Calculations on Zn2SbBr (#156) (under uniaxial strain of +1% in the [1-100] direction) with PBE+D3(BJ) yield a density of states within about 0.2 eV of the Fermi level of 0.150 states/eV per atom, an energy relative to the unstrained cell of -0.184 meV/atom and a uniaxial stress, positive in tension of -0.152 GPa.
Calculations on RuRhAl2 (#225) with PBEsol yield a density of states within about 0.2 eV of the Fermi level of 0.289 states/eV per atom, a mean Fermi velocity of 8.038 10⁵ m/s and an energy relative to the P2/m structure of -4.64 meV/atom.
With PBE, we obtain for MgAl (#166) (under uniaxial strain of +0.5% in the [1-100] direction) a density of states within about 0.2 eV of the Fermi level of 0.384 states/eV per atom, a mean Fermi velocity of 12.82 10⁵ m/s, an energy relative to the unstrained cell of 0.119 meV/atom and a uniaxial stress, positive in tension of 0.354 GPa.
Calculations on TaVS5 (#6) (at 1 GPa) with SCAN yield a density of states within about 0.2 eV of the Fermi level of 0.434 states/eV per atom.